{"formula": "Sc2NbO5", "sg": "P1, no. 1", "xc": "r2SCAN", "net moment [μB/atom]": 0.0}
{"formula": "In2SbTe5", "sg": "I4/mmm, no. 139", "xc": "r2SCAN+rVV10", "energy of formation [eV/atom]": -0.2}